Computed values

Calculations on cesium holmium magnesium chloride (CsHoMgCl6) (P312) with r2SCAN+rVV10 yield a volume per atom of 32.7 Å³/atom.
With r2SCAN+U, we obtain for lanthanum iron oxide (La4FeO8) (Cmmm) an O 2p orbital occupancy per atom of 4.8 and a DOS-weighted average of E − E_VBM over occupied O 2p states of -1.86 eV.